Computed values

According to HSE06, as a correction to r2SCAN, the (100) face of cubic barium metatantalate (Fm3̄m, No. 225) has a HSE06 electron affinity of 2.82 eV and an IP (HSE06, most stable facet) of 6.26 eV.
At the HSE06, as a correction to r2SCAN level, the (100) surface of Y2GeO5 (C2/c) (remark: about 0.7 eV more on a face of like energy) shows a HSE06 electron affinity of 1.31 eV and an ionisation energy calculated with HSE06 of 7.10 eV.
At the HSE06, as a correction to r2SCAN level, the (101̄0) face of hexagonal InAlO₃ (P6₃/mmc, No. 194) shows a HSE06 electron affinity of 2.86 eV and an ionisation energy calculated with HSE06 of 6.96 eV.
At the HSE06, as a correction to r2SCAN level, the (112̄0) face of rhombohedral Sr₆La₂Al₅Ta₃O₂₄ (R3̄m, No. 166) shows a HSE06 electron affinity of 2.19 eV and an IP (HSE06, most stable facet) of 7.30 eV.
According to HSE06, as a correction to r2SCAN, the (101) surface of Cs3OCl (Pnma) has a HSE06 electron affinity of -0.25 eV and an IP (HSE06, most stable facet) of 2.64 eV.
At the HSE06, as a correction to r2SCAN level, the (111) face of cubic La₃YO₆ (Ia3̄, No. 206) shows a HSE06 electron affinity of 1.40 eV and an IP (HSE06, most stable facet) of 5.95 eV.
According to HSE06, as a correction to r2SCAN, the (011) surface of Ge(SeO3)2 (P21/c) has a HSE06 electron affinity of 2.89 eV and an IP (HSE06, most stable facet) of 8.66 eV.
According to HSE06, as a correction to r2SCAN, the (010) face of orthorhombic ZrSnO₃ (Pbam, No. 55) has a HSE06 electron affinity of 1.94 eV and an ionisation energy calculated with HSE06 of 5.15 eV.
According to HSE06, as a correction to r2SCAN, the (001) surface of AlTaO4 (Pbcn) has a HSE06 electron affinity of 3.94 eV and an ionisation energy calculated with HSE06 of 8.93 eV.
Measurements on BaSnO3 (Pm-3m) find an electron affinity of 3.91 eV and an ionisation energy of 7.01 eV. At the HSE06, as a correction to r2SCAN level, the (101̄) face of monoclinic barium stannate (C2/c, No. 15) (remark: about 1.1 eV less on a face of like energy) shows a HSE06 electron affinity of 3.65 eV and an ionisation energy calculated with HSE06 of 7.56 eV.
At the HSE06, as a correction to r2SCAN level, the (0001) face of trigonal barium antimonate (P3̄1m, No. 162) (remark: about 2.8 eV more on a face of like energy) shows a HSE06 electron affinity of 0.76 eV and an IP (HSE06, most stable facet) of 5.69 eV.
According to HSE06, as a correction to r2SCAN, the (102̄) face of monoclinic Al₂Te₄O₁₁ (P2₁/c, No. 14) has a HSE06 electron affinity of 2.09 eV and an ionisation energy calculated with HSE06 of 6.16 eV.